Calculated properties

crystal & symmetry & method & result \\
\hline
Fr2Co3S4 & Ibam & r²SCAN+rVV10 & maximum sphere-projected spin moment 2.25 μB; energy change from the most favourable altermagnetic order to the most favourable competing order -71 meV per magnetic atom \\
monoclinic InPt$_6$Ni$_5$ & P2/m & r2SCAN meta-GGA & calculated E$_{gap}$ 0.00 eV \\
monoclinic Cr$_3$W$_2$B$_4$ & P2$_1$/c & r2SCAN meta-GGA & total magnetic moment per atom 0.00 μB/atom \\
monoclinic Ga$_3$Ni$_2$Mg$_4$ & C2/m & r2SCAN meta-GGA & reflectivity at 450 nm 54 %; reflectivity at 550 nm 54 %; reflectivity at 633 nm 61 %; reflectivity at 650 nm 63 % \\